When the reaction Ru(C2H5)* + H* → Ru* + C2H6* on Ru(10-15) is calculated with optB88-vdW//rev-vdW-DF2 (remark: this method puts whole depositions too far uphill), the reaction energy (each species adsorbed separately) is 0.34 eV.
When the surface reaction HI_ads + O_ads → OH_ads + I_ads on Mo(110) is calculated with RPBE//rev-vdW-DF2 (remark: not checked against measurements), the reaction energy (each species adsorbed separately) is -1.26 eV.